Calculated properties

tetragonal BaTiO3 (P4mm), neutral O vacancy (next to 2 Ti), 30-atom cell, from the pure elements by r²SCAN+rVV10 (remark: doubtful: it includes the strain energy of another functional's geometry) → E$_{f}$ 6.10 eV
scandium oxyorthosilicate (I4$_{1}$/amd), V$_{Sc}$[0] defect, 32-atom supercell, referenced to the pure elements by r2SCAN → E$_{f}$ 13.93 eV